Crystal  Symmetry  System  expt.  Method  Remark  Result
Zn4SeTe2S  #8  uniaxial strain ∥ [001]: +1.6%  -  Stillinger-Weber (force field)  -  volume 25 Å³/atom
RbNa5As2  #156  -  -  DFT-r2SCAN  doubtful: the gap is so narrow that the bands may be inverted  hole mass (harmonic mean over directions) 0.871 m_e
AgCu2O4  #74  -  -  DFT-r2SCAN  -  volume 13 Å³/atom
MoNi2Cu  #123  -  -  PET-OMat-S (machine-learned potential)  without LO-TO splitting  highest zone-center phonon 259 cm-1
InBi3STe5  Cm  -  -  r2SCAN+rVV10  -  formation energy -0.3 eV/atom
Ti4IrNi3  #166  -  -  HSE03  -  density of states within about 0.2 eV of the Fermi level 0.914 states/eV per atom
Ni4Cu5Sn3  #156  -  -  DFT-r2SCAN  -  lattice constant a 4.223 Å; lattice constant c 10.33 Å; density 9.456 g/cm³; mean distance to the nearest neighbour 2.559 Å; shortest distance from Cu to its first shell of neighbours 2.541 Å; longest distance from Cu to its first shell of neighbours 2.956 Å
CeBiTe  #129  -4.5% biaxial strain parallel to (100)  -  DFT-r2SCAN  doubtful: the cells may be in different spin or electronic states, so their differences needn't come from the stated change  density of states within about 0.2 eV of the Fermi level 1.757 states/eV per atom; spin polarisation near the Fermi level 86.65 %; largest spin moment on one atom 0.804 μB
As2SSe2  C2/m  at 0.5 GPa  As2SSe2 (amorphous) at ambient pressure: optical gap 1.94 eV  MN12-SX  -  calculated band gap 1.3 eV
FeCo2Ga  Fm-3m  +1.6% biaxial strain in the (001) plane, other dimensions held  unstrained FeCo2Ga (Fm-3m): saturation moment per atom 1.3 μB (low temperature compared to Tc, SQUID magnetometry)  DFT-PBEsol  -  magnetic moment 1.3 μB/atom
Ta9Ir  #12  uniaxial strain ∥ [010]: +1%  -  DFT-r2SCAN  -  longest distance from Ta to its first shell of neighbours 3.315 Å; mean transverse strain -0.347 %
Sc3TaCo4  #123  (001)-plane biaxial strain: +2%, cell clamped out of plane  -  MACE-MPA-0 (machine-learned potential)  -  energy relative to the unstrained cell 11.87 meV/atom; mean in-plane stress, positive in tension 6.049 GPa